Computed values

DFT (r2SCAN) run on indium gallium oxide (amorphous, 1 In per 2 Ga), Ga atom (bonded to 4 O; 2.88 Å from the defect) at an O vacancy holding one H (charge -1; as H on metal; the missing O was bonded to 3 Ga; nearest metals Ga at 1.6 Å, In at 2.2 Å, Ga at 2.3 Å, Ga at 2.9 Å and Ga at 3.4 Å) (remark: such values missed their lab check; a learned potential made the glass; metals trap two of the electrons, and in HSE06 such forms are almost never as stable as charge +1) finished: ⁷¹Ga quadrupolar coupling constant C_Q = 14.7 MHz, EFG asymmetry parameter η = 0.69
DFT (r2SCAN) run on amorphous In-Ga oxide (In:Ga = 1:1), Ga atom (with a share of the trapped electrons; neighbours O at 1.84, 1.94 and 2.02 Å; nearest metal In at 2.79 Å; 4.09 Å from the defect) at an O vacancy holding one H (charge -1; as H on metal; the missing O was bonded to 1 In and 2 Ga; nearest metals Ga at 1.7 Å, In at 2.0 Å, Ga at 3.0 Å, Ga at 3.5 Å and Ga at 3.5 Å) (remark: such values missed their lab check; a learned potential made the glass; it may ionize in a larger cell; metals trap two of the electrons, and in HSE06 such forms are almost never as stable as charge +1; includes a lasting rearrangement of the glass) finished: ⁷¹Ga quadrupolar coupling constant C_Q = -22.2 MHz, EFG asymmetry parameter η = 0.87
LAK on r²SCAN geometries run on amorphous In-Ga oxide (In:Ga = 1:5), Ga atom (bonded to 4 O; 2.71 Å from the defect) at an O vacancy (charge +2; the missing O was bonded to 1 In and 2 Ga; nearest metals Ga at 2.2 Å, In at 2.3 Å, Ga at 2.7 Å, Ga at 2.9 Å and Ga at 3.3 Å) (remark: such values missed their lab check; a learned potential made the glass) finished: ⁷¹Ga quadrupolar coupling constant C_Q = 20.3 MHz
LAK on r²SCAN geometries run on amorphous phase of In-Ga-Zn-O with 1:2:1 cation stoichiometry, Ga atom (bonded to 4 O at 1.82 to 1.86 Å), defect-free, quenched sample 7 (remark: such values missed their lab check; a learned potential made the glass) finished: ⁷¹Ga quadrupolar coupling constant C_Q = 11.7 MHz
LAK on r²SCAN geometries run on amorphous phase of In-Ga-Zn-O with 2:1:3 cation stoichiometry, Ga atom (bonded to 4 O at 1.80 to 1.89 Å), defect-free, quenched sample 6 (remark: such values missed their lab check; a learned potential made the glass) finished: ⁷¹Ga quadrupolar coupling constant C_Q = 17.1 MHz
HSE06 on r²SCAN geometries run on amorphous Ga-Zn oxide (Ga:Zn = 2:1), Ga atom (bonded to 5 O; 3.95 Å from the defect) at an O vacancy (charge 0; the missing O was bonded to 2 Ga and 1 Zn; nearest metals Ga at 1.4 Å, Zn at 1.7 Å, Ga at 1.8 Å, Zn at 3.3 Å and Ga at 3.5 Å) (remark: such values missed their lab check; a learned potential made the glass) finished: ⁷¹Ga quadrupolar coupling constant C_Q = -8.7 MHz
LAK on r²SCAN geometries run on a-Ga2O3, Ga atom (bonded to 5 O at 1.82 to 2.20 Å), defect-free, quenched sample 8 (remark: such values missed their lab check; a learned potential made the glass) finished: ⁷¹Ga quadrupolar coupling constant C_Q = -26.4 MHz
DFT (r2SCAN) run on amorphous phase of In-Ga-Zn-O with 1:4:1 cation stoichiometry, Ga atom (bonded to 4 O; 2.41 Å from the defect) at interstitial H (charge -1; as a hydroxyl; nearest metals Ga at 2.4 Å, In at 2.4 Å, Ga at 2.5 Å, Zn at 2.6 Å and Ga at 2.7 Å) (remark: such values missed their lab check; a learned potential made the glass; metals trap two of the electrons, and in HSE06 such forms are almost never as stable as charge +1) finished: ⁷¹Ga quadrupolar coupling constant C_Q = -16.2 MHz, EFG asymmetry parameter η = 0.09
LAK on r²SCAN geometries run on amorphous Ga-Zn oxide (Ga:Zn = 5:1), Ga atom (bonded to 4 O; to 5 O without the defect; 2.06 Å from the defect) at an O vacancy with one H 2.9 Å away (charge -1; as H on metal; the missing O was bonded to 3 Ga; the metals nearest to the vacant site are Ga at 1.5 Å, Ga at 1.6 Å, Ga at 2.1 Å, Ga at 3.1 Å and Ga at 3.5 Å) (remark: such values missed their lab check; a learned potential made the glass; metals trap two of the electrons) finished: ⁷¹Ga quadrupolar coupling constant C_Q = -24.1 MHz
HSE06 on r²SCAN geometries run on amorphous phase of In-Ga-Zn-O with 3:1:2 cation stoichiometry, Ga atom (bonded to 4 O; 3.28 Å from the defect) at an O vacancy holding two H (charge 0; as two H on metals; the missing O was bonded to 1 In and 2 Zn; nearest metals Zn at 2.0 Å, In at 2.0 Å, Zn at 2.3 Å, In at 3.2 Å and Ga at 3.5 Å) (remark: such values missed their lab check; a learned potential made the glass) finished: ⁷¹Ga quadrupolar coupling constant C_Q = 20.4 MHz
HSE06 on r²SCAN geometries run on amorphous phase of In-Ga-Zn-O with 2:3:1 cation stoichiometry, Ga atom (bonded to 4 O; to 5 O without the defect; 2.43 Å from the defect) at an O vacancy holding one H (charge +1; as H on metal; the missing O was bonded to 2 In and 2 Ga; nearest metals In at 2.1 Å, Ga at 2.2 Å, Ga at 2.4 Å, In at 2.5 Å and Zn at 2.9 Å) (remark: such values missed their lab check; a learned potential made the glass) finished: ⁷¹Ga quadrupolar coupling constant C_Q = 24.6 MHz
HSE06 on r²SCAN geometries run on indium gallium oxide (amorphous, 3 In per 1 Ga), Ga atom (bonded to 4 O; 3.64 Å from the defect) at an O vacancy (charge +2; the missing O was bonded to 3 In and 1 Ga; nearest metals In at 1.9 Å, In at 2.2 Å, Ga at 2.4 Å, In at 2.6 Å and In at 3.3 Å) (remark: such values missed their lab check; a learned potential made the glass) finished: ⁷¹Ga quadrupolar coupling constant C_Q = 27.3 MHz
HSE06 on r²SCAN geometries run on non-crystalline InGaZnO4 formed by cooling at 3 kelvin per picosecond, Ga atom (bonded to 5 O; 3.99 Å from the defect) at an O vacancy with one H 2.3 Å away (charge -1; as H on metal; the missing O was bonded to 2 In and 1 Ga; the metals nearest to the vacant site are Ga at 1.4 Å, In at 1.8 Å, In at 2.2 Å, Ga at 3.3 Å and Zn at 3.5 Å) (remark: such values missed their lab check; a learned potential made the glass; metals trap two of the electrons, and in HSE06 such forms are almost never as stable as charge +1) finished: ⁷¹Ga quadrupolar coupling constant C_Q = -10.8 MHz
HSE06 on r²SCAN geometries run on amorphous phase of In-Ga-Zn-O with 1:1:2 cation stoichiometry, Ga atom (bonded to 4 O and 1 H; to 4 O without the defect; 1.72 Å from the defect) at an O vacancy holding one H (charge -1; as H on metal; the missing O was bonded to 1 In, 1 Ga and 2 Zn; nearest metals In at 1.7 Å, Zn at 2.1 Å, Zn at 2.2 Å, Ga at 2.6 Å and Ga at 3.5 Å) (remark: such values missed their lab check; a learned potential made the glass; metals trap two of the electrons, and in HSE06 such forms are almost never as stable as charge +1) finished: ⁷¹Ga quadrupolar coupling constant C_Q = -17.1 MHz
LAK on r²SCAN geometries run on gallium zinc oxide (amorphous, 1 Ga per 1 Zn), Ga atom (bonded to 4 O; 3.94 Å from the defect) at an O vacancy (charge 0; the missing O was bonded to 1 Ga and 3 Zn; nearest metals Zn at 1.4 Å, Zn at 1.8 Å, Zn at 2.1 Å, Ga at 2.2 Å and Ga at 3.5 Å) (remark: such values missed their lab check; a learned potential made the glass) finished: ⁷¹Ga quadrupolar coupling constant C_Q = -14.5 MHz
HSE06 on r²SCAN geometries run on gallium zinc oxide (amorphous, 1 Ga per 2 Zn), Ga atom (bonded to 4 O; 2.70 Å from the defect) at interstitial H (charge -1; as H on metal; nearest metals Zn at 1.7 Å, Ga at 1.7 Å, Ga at 2.7 Å, Zn at 2.8 Å and Zn at 3.1 Å) (remark: such values missed their lab check; a learned potential made the glass; usually not the lowest form at this charge) finished: ⁷¹Ga quadrupolar coupling constant C_Q = 15.9 MHz
HSE06 on r²SCAN geometries run on amorphous phase of In-Ga-Zn-O with 3:2:1 cation stoichiometry, Ga atom (bonded to 4 O; 3.54 Å from the defect) at interstitial H (charge -1; as H on metal; nearest metals In at 1.8 Å, Zn at 2.1 Å, Ga at 2.7 Å, Zn at 3.1 Å and Ga at 3.5 Å) (remark: such values missed their lab check; a learned potential made the glass; usually not the lowest form at this charge) finished: ⁷¹Ga quadrupolar coupling constant C_Q = 20.6 MHz
LAK on r²SCAN geometries run on amorphous phase of In-Ga-Zn-O with 1:3:2 cation stoichiometry, Ga atom (with a share of the trapped electrons; neighbours O at 1.88, 1.88 and 1.90 Å; nearest metal Zn at 2.49 Å; 1.61 Å from the defect) at an O vacancy with one H 3.6 Å away (charge -1; as H on metal; the missing O was bonded to 1 Ga and 3 Zn; the metals nearest to the vacant site are Zn at 1.2 Å, Ga at 1.6 Å, Zn at 2.4 Å, Ga at 3.0 Å and Ga at 3.5 Å) (remark: such values missed their lab check; a learned potential made the glass; metals trap two of the electrons, and in HSE06 such forms are almost never as stable as charge +1; the sign means little, as η is near 1) finished: ⁷¹Ga quadrupolar coupling constant C_Q = 17.7 MHz, EFG asymmetry parameter η = 0.92
LAK on r²SCAN geometries run on indium gallium oxide (amorphous, 2 In per 1 Ga), Ga atom (bonded to 4 O; 3.39 Å from the defect) at interstitial H (charge -1; as H on metal; nearest metals In at 1.7 Å, In at 2.7 Å, In at 2.9 Å, In at 3.3 Å and In at 3.4 Å) (remark: such values missed their lab check; a learned potential made the glass; usually not the lowest form at this charge; includes a lasting rearrangement of the glass) finished: ⁷¹Ga quadrupolar coupling constant C_Q = -16.2 MHz
DFT (r2SCAN) run on amorphous phase of In-Ga-Zn-O with 3:1:1 cation stoichiometry, Ga atom (bonded to 4 O; 3.26 Å from the defect) at an O vacancy holding one H (charge -1; as H on metal; the missing O was bonded to 2 In and 2 Zn; nearest metals Zn at 1.7 Å, Zn at 1.9 Å, In at 2.4 Å, Zn at 2.5 Å and Ga at 3.2 Å) (remark: such values missed their lab check; a learned potential made the glass; it may ionize in a larger cell; metals trap two of the electrons, and in HSE06 such forms are almost never as stable as charge +1; includes a lasting rearrangement of the glass) finished: ⁷¹Ga quadrupolar coupling constant C_Q = 23.2 MHz, EFG asymmetry parameter η = 0.44